Computed values

Within PBE0, tetragonal Pb₂HfTiO₆ (P4/mmm, No. 123) (at 5 GPa) is found to have a calculated Eg of 3.53 eV.
trigonal Pb₂CdI₆ (P3m1, No. 156) was studied in rev-vdW-DF2 (remark: without LO-TO splitting), where its maximum zone-center phonon frequency (no LO-TO splitting) equals 131 cm⁻¹.
Within PBEsol, trigonal Cd₃ZnSe₄ (P3m1, No. 156) (+4.5% strain along the [112̄0] axis, no transverse cell relaxation) (remark: doubtful) is found to have a strain energy of 11.57 meV per atom.
orthorhombic MnCoB₄ (Pmm2, No. 25) (ε_biax = -1.2% in the (001) plane) was studied in PBEsol, where its longest Mn–X distance (X = first-shell neighbor) equals 2.108 Å and its perpendicular strain ε⊥ along the (001) normal equals 0.374 %.
orthorhombic SrSnS₃ (Amm2, No. 38) (at 1.5 GPa) was studied in TPSS, where its calculated Eg equals 0.00 eV.
Within LDA, orthorhombic PbMnCl₆ (Pmma, No. 51) (same cell size and shape as PbTiCl₆) is found to have a maximum site-projected spin moment of 3.622 μB.
GaAl7N8 (Pm) was studied in PET-OMAD-S+D3(BJ) (machine-learned potential), where its atomic volume equals 10.4 Å3/atom.
monoclinic W₂S₃Se (Pm, No. 6) was studied in PET-MAD-S 1.6 (machine-learned potential) (remark: doubtful: it includes the strain energy of another functional's geometry), where its formation energy equals -0.85 eV atom⁻¹.
Within revPBE, hexagonal TaC (P6₃/mmc, No. 194) (remark: doubtful) is found to have an average Fermi velocity of 5.923 10⁵ m/s.
rhombohedral LiCuH₂ (R3̄m, No. 166) (initial symmetry C2/m) was studied in PBE, where its calculated density equals 3.327 g/cm³, its avg. NN distance rNN equals 1.630 Å, its cell length a equals 2.949 Å, its c-axis lattice parameter equals 14.41 Å and its d_min(Cu–any atom) equals 1.537 Å.
Within RPBE, orthorhombic La₂WMoN₆ (Pmm2, No. 25) ([010] axis strained uniaxially by +2.4%) is found to have a density of electronic states g(E) within roughly 0.2 eV on either side of the Fermi level of 0.090 states/eV per atom.
Within PBEsol, CuNiSe2 (P3m1) (-2% biaxial strain in the (0001) plane) is found to have a density of electronic states g(E) within roughly 0.4 eV on either side of the Fermi level of 0.514 states/eV per atom, a strain energy of 7.513 meV per atom and a half-trace of the in-plane stress tensor (compression negative) of -3.304 GPa.
Within SCAN, orthorhombic NbMo (Cmmm, No. 65) (ε_biax = +3% in the (100) plane) is found to have an atomic volume of 17.2 Å3/atom.
Within PBE+D3(BJ), monoclinic MgAlSe₂I (P2/m, No. 10) (sheared by +5.4% between the [001] and [010] axes) is found to have a calculated Eg of 1.12 eV.
Within r²SCAN+SOC, AuC6 (P6/mmm) (remark: doubtful: it relaxed to a cell whose proportions differ from the given one's by over 8%) is found to have an atomic volume of 13.5 Å3/atom.
Within LDA, V4WCN4 (P3m1) (on the lattice of Nb4WCN4) is found to have a density of electronic states g(E) within roughly 0.2 eV on either side of the Fermi level of 0.362 states/eV per atom.